First-principles data

Crystal & Symmetry & Case & Theory & Remark & Result \\
\hline
Br$_{2}$INa (11$\bar{2}$0) & P6$_{3}$/mmc & 9.2 Å thick layer & r2SCAN & - & electron affinity 4.54 eV \\
Cs$_{4}$S$_{3}$Se$_{2}$Te & P1 & - & HSE06 & - & energy of mixing from Cs2SeS2 and Cs2SeTe2 in the Cmc21 structure 13.20 meV/atom \\
SSbSc$_{2}$ (11$\bar{2}$0) & R3m & 7.4 Å thick layer & r2SCAN & - & mean distance to the nearest neighbour 2.585 Å; distance between the film's outermost nuclei 6.558 Å; shortest distance between two atoms 2.470 Å \\
hafnium titanium silicide (HfTiSi$_{4}$) & Pmma & (100)-oriented surface, 9.0 Å thick layer & N12 & - & work function 4.21 eV \\
cesium rubidium copper antimonide (Cs$_{3}$Rb$_{2}$CuSb$_{2}$) & R$\bar{3}$m & neutral vacancy on the Cs sublattice (next to 4 Cs, 3 Cu, 4 Rb and 3 Sb), periodic cell with 32 atoms & r2SCAN & - & net spin moment of the cell 1 μB; largest spin moment on one atom 0.050 μB \\
Zr$_{3}$RuFe$_{2}$ intermetallic & P4/mmm & (101)-oriented surface, 6.0 Å thick layer & HISS & doubtful & work function 3.77 eV \\
titanium lead nitride (Ti2PbN) & R-3m & - & PBEsol & - & density of states within about 0.4 eV of the Fermi level 0.627 states/eV per atom \\
In4Al2P3SbAs2 & R3 & - & r2SCAN & - & formation energy -0.38 eV per atom \\